Computed values

NiPd5 [No. 164] was studied in DFT-r2SCAN, where its shear modulus equals 65 GPa and its Young's modulus equals 174 GPa. MgB2O4 [No. 15] was studied in DFT-r2SCAN, where its density equals 2.96 g/cm³, its energy above competing phases equals 142 meV/atom and its cohesive energy equals 6.26 eV/atom. a fcc PrH3(111) slab was studied in DFT-r2SCAN (remark: 4f levels left out), where its ionization potential equals 3.3 eV. MgScTi3V3N8 [No. 166] was studied in DFT-r2SCAN, where its density equals 5.20 g/cm³, its energy above competing phases equals 59 meV/atom, its cohesive energy equals 6.11 eV/atom and its states at Fermi level equals 0.25 per eV per atom.